Computed values

At the r²SCAN level, Al vacancy in Ni5Al3 (Cmmm) (the 4j Al site, with the a axis shorter than b) shows a point-defect relaxation volume from a 192-site supercell calculation of -6.3 Å^3 and a shortest vacancy–Ni distance of 2.33 Å.